KTe₂O₆ (Fd3̄m) | DFT-PBEsol | density of states within about 0.4 eV of the Fermi level: 0.073 states/eV per atom
BiZrCaKO₆ (F4̄3m) | DFT-PBEsol (remark: doubtful) | hole mass (harmonic mean over directions): 1.355 m_e
BiRb₃SbCl₉ (P3m1) | DFT-PBE | mean electron effective mass: 1.00 electron masses
SiCO4 (P21) | RPBE+D3 | calculated smallest direct gap: 6.542 eV